We ran r²SCAN+D4 on Bi(TeO$_3$)I [P2$_1$/c] and found that its ΔH$_f$ is -1.10 eV atom⁻¹.

When CeThO$_4$(112) [I4$_1$/amd] is calculated with DFT (r2SCAN), the ionization potential (IP) is 6.29 eV.

We ran r²SCANh on CuMg$_{23}$Cd$_7$InO$_{32}$ [P1] and found that its calculated band-gap energy is 1.52 eV.

We ran DFT (r2SCAN) on Ca$_3$MgTe$_4$ [I4/mmm] and found that its calculated band-gap energy is 1.84 eV.

When LiPtAsS$_2$ [P2$_1$] is calculated with r²SCAN, over all directions, the CBM effective mass is 0.56 mₑ.

When Ni5Zn3Ga2 [Cmmm] is calculated with DFT (r2SCAN), the incompressibility is 173 GPa.

When MgCr$_5$S$_8$ [I$\bar{4}$m2] is calculated with DFT (r2SCAN), the density ρ is 3.48 g/cm³, the formation energy ΔE$_{cp}$ relative to the most competing phases is 19 meV/atom and the E$_{coh}$ is 4.17 eV atom⁻¹.

When Li$_2$TiTeO$_6$ [Pnn2] is calculated with DFT (r2SCAN), the net magnetization is 0.00 μB/atom.

We ran r²SCAN+rVV10, with faces that a learned potential relaxed and DFT didn't on Cs$_3$Ga$_{13}$As$_{10}$ [R$\bar{3}$] and found that its 5 nm particle formation energy from slabs optimized with a machine learning potential rather than DFT is -0.295 eV atom⁻¹.

When Cu$_3$Ga$_2$Al$_2$(102) [P4/mmm] is calculated with DFT (r2SCAN), the surface energy per unit area is 1.00 J/m2.

When PtIn2Te2Se2 [P-3m1] is calculated with r²SCAN+rVV10, the volume is 28.5 A^3/atom.

We ran hybrid DFT (HSE06) on Ba$_3$Hf$_2$TaNbO$_{12}$ [Cmmm] and found that its density ρ is 7.52 g/cm³ and its formation energy ΔE$_{cp}$ relative to the most competing phases is 10 meV/atom.

When Hf$_2$SnN$_4$ [Fd$\bar{3}$m] is calculated with DFT (r2SCAN), the density ρ is 9.52 g/cm³, the formation energy ΔE$_{cp}$ relative to the most competing phases is 28 meV/atom, the E$_{coh}$ is 6.24 eV atom⁻¹ and the total density of states (TDOS) at E$_F$ is 0.00 per eV per atom.

We ran DFT (r2SCAN) on Ti$_{16}$N$_{15}$ [P4/mmm] and found that its net magnetization is 0.00 μB/atom.

When KAgS [P4/nmm] is calculated with rev-vdW-DF2, the ΔH$_f$ is -0.68 eV atom⁻¹.

When Ti$_{30}$W$_7$N$_{39}$ [P$\bar{3}$1m] is calculated with DFT (r2SCAN), the incompressibility is 294 GPa.